| Formula | Symmetry | Method | Remark | ΔE vs. P-31c order [meV atom⁻¹] |
|---|---|---|---|---|
| trigonal Ba1 F6 Ga1 Li1 | No. 162 | LAK | doubtful: it includes the strain energy of another functional's geometry | 334.4 |
| LiCaAlF6 | P-31m | PET-MAD-S 1.6+D3(BJ) (machine-learned potential) | - | 334.7 |